DFT results

crystal; symmetry; case; method; nearest-neighbour B–Zn distance, charge state -1 [Å]; boron displacement from the lattice site in the -1 charge state [Å]
ZnMgO₂; Pmc2₁; B substitutional on O (B_O), ordered alloy, 2a site coordinated by 2 Mg and 2 Zn at an average distance of 1.98 Å; DD-RSH-CAM; 2.03; 0.15